Calculated properties

At the HSE06 hybrid DFT level, SrZnC₂O₆ (space group #148) shows a formation energy from the elements of -1.94 eV per atom.
At the r2SCAN meta-GGA level, antiperovskite Y₃SnC shows a DOS within ~0.4 eV of E_F of 0.416 states/eV per atom.
At the MACE-MPA-0 (machine-learned potential) level, Hf substituting for Sc in MgScNO (space group P4/mmm) (1 in 8) shows a substitution energy of 0.66 eV.
At the HSE06 hybrid DFT level, Cs2PtTe2 (space group C2/m) shows a V/N of 38.8 Å^3/atom.
According to HSE03, the Ti₃Ru (110) surface (space group #123) (6.4 Å film) has a DOS within ~0.2 eV of E_F of 0.855 states/eV per atom.
At the r2SCAN meta-GGA level, the In₃Ga₂As₃Sb₂ (100) surface (space group #44) (6.5 Å film) shows a calculated electronic band gap of 0.20 eV.
At the DFT (PBEsol) level, neutral copper on the aluminum site (site 1 of 2) in CoCu₄Al₂ (space group #107) (35-atom cell, from the pure elements) shows an E_f of -0.36 eV.
At the HSE06 hybrid DFT level, the Cs₂K₂OsO₄ (010) surface (space group #12) (9.6 Å film) shows a calculated electronic band gap of 1.21 eV.
According to HSE06 hybrid DFT, Ti₆CuAl (space group #187) has a DOS within ~0.4 eV of E_F of 0.911 states/eV per atom.
According to r2SCAN meta-GGA, neutral aluminum on the titanium site in TiRu₃Al₂ (space group #123) (24-atom cell) has a mean radial displacement of the defect's first coordination shell (positive outward) of -0.004 Å and a maximum host-atom displacement Δr_max of 0.017 Å.
At the HSE06 hybrid DFT level, the Zr₃SiO (100) surface (space group #63) (3.5 Å film) shows an electron work function of 3.29 eV.
At the optB88-vdW level, neutral interstitial platinum in CaPtGe (space group #157) (27-atom cell) shows a DOS within ~0.4 eV of E_F of 0.370 states/eV per atom.
According to r2SCAN meta-GGA, rhenium substituting for gallium (3-fold site) in FeGa₃ (iron trigallide) (space group #136) (1 in 24) (remark: doubtful) has a net spin magnetic moment per cell of 2 Bohr magnetons and a highest spin moment of any atom of 1.180 Bohr magnetons.
At the PET-MAD-S 1.6 (machine-learned potential) level, Al₃GaSb₂As₂ (space group #35) shows a speed of sound (longitudinal, polycrystalline) of 4.854 km/s, a speed of sound (shear waves, polycrystal) of 2.768 km/s and a Debye temperature from elastic constants of 309.0 K.
According to r2SCAN meta-GGA, antimony substituting for tantalum in hexagonal tantalum diboride (12.5% Sb) has a DOS within ~0.4 eV of E_F of 0.316 states/eV per atom.
At the DFT (PBEsol) level, the SrZnCl₄ (001) surface (space group #88) (7.1 Å film) shows an electron affinity of 3.02 eV.